Calculations on hexagonal LaSF (lanthanum fluorosulfide) (P6<sub>3</sub>/mmc, hexagonal) with DFT (r2SCAN) yield an average phonon frequency of the La atoms of 121 cm^-1, an average phonon frequency of the S atoms of 201 cm^-1 and an average phonon frequency of the F atoms of 278 cm^-1.
Calculations on orthorhombic CuMnHfSe<sub>4</sub> (Imma, orthorhombic) with DFT (r2SCAN) yield an average phonon frequency ⟨ω⟩ of 137 cm^-1, a Debye temperature Θ<sub>D</sub> based on the mean phonon frequency ⟨ω⟩ of 263 K, a width of the largest phonon bandgap of 0 cm^-1, an E<sub>ZPE</sub> of 25.5 meV per atom and a specific heat capacity at constant volume c<sub>V</sub> (T = 298 K) of 0.273 J/(g K).
Calculations on cubic Sr<sub>4</sub>Bi<sub>6</sub>O<sub>19</sub> (I23, cubic) with DFT (r2SCAN) yield an average phonon frequency of the Sr atoms of 109 cm^-1, an average phonon frequency of the Bi atoms of 154 cm^-1 and an average phonon frequency of the O atoms of 395 cm^-1.
With DFT (r2SCAN), we obtain for rhombohedral Ba<sub>2</sub>YBiO<sub>6</sub> (R-3, rhombohedral) an average phonon frequency of the Ba atoms of 93 cm^-1, an average phonon frequency of the Y atoms of 205 cm^-1, an average phonon frequency of the Bi atoms of 169 cm^-1 and an average phonon frequency of the O atoms of 348 cm^-1.